{"formula": "tetragonal Al₈PtCu₃Ti₄", "sg": "I4/mmm, #139", "xc": "r2SCAN", "remark": "doubtful: the average over energy may be far from the value at the Fermi level itself, and can even change the other way", "density of states within about 0.4 eV of the Fermi energy [states/eV per atom]": 0.435}
{"formula": "TlSe-type GaInSe₂", "case": "neutral missing Ga atom, calculated in a cell of 32 atoms", "xc": "r2SCAN", "density of states within about 0.4 eV of the Fermi energy [states/eV per atom]": 0.386}
{"formula": "monoclinic Bi₂In₄Li₂SeS₃", "sg": "C2, #5", "xc": "LDA", "remark": "doubtful", "density of states within about 0.4 eV of the Fermi energy [states/eV per atom]": 0.136}
{"formula": "tetragonal GaCo₂Zr₅", "sg": "I4/mcm, #140", "case": "Zn atom occupying a Ga lattice site, 1 of 4 replaced", "xc": "PBEsol", "density of states within about 0.4 eV of the Fermi energy [states/eV per atom]": 1.192}
{"formula": "tetragonal SnInMg₆", "sg": "P4/mmm, #123", "case": "Pb atom occupying an In lattice site, 1 of 8 replaced", "xc": "LDA", "remark": "doubtful", "density of states within about 0.4 eV of the Fermi energy [states/eV per atom]": 0.431}
{"formula": "triclinic CuAu₁₁Sr", "sg": "P-1, #2", "case": "neutral missing Au atom (next to 9 Au and 1 Cu), calculated in a cell of 26 atoms", "xc": "PBEsol", "remark": "doubtful", "density of states within about 0.4 eV of the Fermi energy [states/eV per atom]": 0.278}
{"formula": "copper aluminate spinel", "xc": "r2SCAN", "density of states within about 0.4 eV of the Fermi energy [states/eV per atom]": 0.425, "spin polarization near the Fermi level [%]": -96.71, "maximum local spin moment [μB]": 0.668}
{"formula": "A15 Nb3Ge", "sg": "Pm-3n", "xc": "r2SCAN", "density of states within about 0.4 eV of the Fermi energy [states/eV per atom]": 1.048}
{"formula": "NbO", "sg": "Pm-3m", "case": "S substituting for O, 1 in 12", "xc": "r2SCAN+D3(BJ)-ATM", "density of states within about 0.4 eV of the Fermi energy [states/eV per atom]": 0.380}
{"formula": "SrLa4Te5", "sg": "I4/mmm", "case": "neutral Te vacancy (next to 5 La and 1 Sr), 30-atom cell", "xc": "r2SCAN", "density of states within about 0.4 eV of the Fermi energy [states/eV per atom]": 0.667}
{"formula": "monoclinic Y₆SbP₂S₃", "sg": "C2/m, #12", "case": "Te atom occupying a P lattice site, 12.5% Te-doped", "xc": "HSE06", "density of states within about 0.4 eV of the Fermi energy [states/eV per atom]": 0.285}
{"formula": "TiFeCoGa", "sg": "F-43m", "case": "neutral Fe vacancy, 32-atom cell", "xc": "HSE06", "density of states within about 0.4 eV of the Fermi energy [states/eV per atom]": 0.227}
{"formula": "tetragonal RhV₅Si₂", "sg": "P-4m2, #115", "xc": "v2-sregTM", "density of states within about 0.4 eV of the Fermi energy [states/eV per atom]": 0.672}
{"formula": "trigonal Nb₂TiK₃O₉", "sg": "P-3m1, #164", "case": "neutral missing K atom (site 2 of 2), calculated in a cell of 30 atoms", "xc": "PBEsol", "density of states within about 0.4 eV of the Fermi energy [states/eV per atom]": 0.457}
{"formula": "triclinic NbTa₂Hf₃C₆", "sg": "P-1, #2", "case": "neutral antisite Nb on the Hf sublattice (site 1 of 2), calculated in a cell of 24 atoms", "xc": "PBEsol", "density of states within about 0.4 eV of the Fermi energy [states/eV per atom]": 0.286}
{"formula": "monoclinic SnV₂ZrSe₈", "sg": "P2/m, #10", "xc": "LDA", "density of states within about 0.4 eV of the Fermi energy [states/eV per atom]": 0.658, "spin polarization near the Fermi level [%]": 56.48, "maximum local spin moment [μB]": 1.377}
{"formula": "cubic IrCa₄", "sg": "Pm-3m, #221", "case": "Au atom occupying an Ir lattice site, 1 of 8 replaced", "xc": "r2SCAN+rVV10", "density of states within about 0.4 eV of the Fermi energy [states/eV per atom]": 0.613}
{"formula": "monoclinic Ti₃Hf₂C₄", "sg": "C2/m, #12", "xc": "HISS", "density of states within about 0.4 eV of the Fermi energy [states/eV per atom]": 0.196}
{"formula": "CoMg3In", "sg": "P4/mmm", "xc": "PBEsol", "density of states within about 0.4 eV of the Fermi energy [states/eV per atom]": 0.533, "highest Gamma-point phonon wavenumber of the calculated cell [1/cm]": 396.8}
{"formula": "trigonal NiPd₂Te₆", "sg": "P-31m, #162", "xc": "BEEF-vdW", "density of states within about 0.4 eV of the Fermi energy [states/eV per atom]": 0.533}
{"formula": "Ca5NbO6", "sg": "C2/m", "xc": "optB86b-vdW", "density of states within about 0.4 eV of the Fermi energy [states/eV per atom]": 0.504}
{"formula": "monoclinic AlIrMo₄Nb₂", "sg": "Pm, #6", "xc": "r2SCAN", "density of states within about 0.4 eV of the Fermi energy [states/eV per atom]": 0.945}
{"formula": "trigonal Ni₃IrSe₈", "sg": "P-3m1, #164", "xc": "vdW-DF-cx", "density of states within about 0.4 eV of the Fermi energy [states/eV per atom]": 0.462}
{"formula": "tetragonal Cu₈CaAs₄", "sg": "I4/m, #87", "case": "neutral Cu interstitial, calculated in a cell of 26 atoms", "xc": "LDA", "density of states within about 0.4 eV of the Fermi energy [states/eV per atom]": 0.270}
{"formula": "trigonal Fe₂NbSr₃O₉", "sg": "P-3m1, #164", "case": "neutral missing Sr atom (site 2 of 2), calculated in a cell of 45 atoms", "xc": "v2-sregTM", "density of states within about 0.4 eV of the Fermi energy [states/eV per atom]": 0.193, "spin polarization near the Fermi level [%]": -33.52, "net spin magnetization integrated over the cell [μB]": 23.29, "maximum local spin moment [μB]": 3.398}
{"formula": "tetragonal Ni₄SrSbAs₂", "sg": "P4/mmm, #123", "case": "neutral antisite Ni on the As sublattice, calculated in a cell of 32 atoms", "xc": "PBEsol", "density of states within about 0.4 eV of the Fermi energy [states/eV per atom]": 0.777}
{"formula": "trigonal Ni₅Ru₂Ge₂Si₂", "sg": "P3m1, #156", "xc": "HSE06", "density of states within about 0.4 eV of the Fermi energy [states/eV per atom]": 0.304}
{"formula": "orthorhombic TiPtNi₃Si₃", "sg": "Cmm2, #35", "xc": "PBEsol", "density of states within about 0.4 eV of the Fermi energy [states/eV per atom]": 0.527}
{"formula": "hexagonal Mo₃TaSe₈", "sg": "P-6m2, #187", "case": "Te atom occupying a Se lattice site (site 4 of 4), 1 of 24 replaced", "xc": "r2SCAN+rVV10", "density of states within about 0.4 eV of the Fermi energy [states/eV per atom]": 0.204}
{"formula": "trigonal MoNb₂ZrS₈", "sg": "P3m1, #156", "xc": "LDA", "density of states within about 0.4 eV of the Fermi energy [states/eV per atom]": 0.490, "maximum local spin moment [μB]": 0.001}
{"formula": "monoclinic Ga₄Pt₂Ca₃", "sg": "C2/m, #12", "case": "Au atom occupying a Pt lattice site, 1 of 6 replaced", "xc": "vdW-DF3-opt2", "density of states within about 0.4 eV of the Fermi energy [states/eV per atom]": 0.505}
{"formula": "hexagonal Al₂C", "sg": "P6₃/mmc, #194", "case": "Zn atom occupying an Al lattice site, 1 of 36 replaced", "xc": "PBEsol", "density of states within about 0.4 eV of the Fermi energy [states/eV per atom]": 0.086}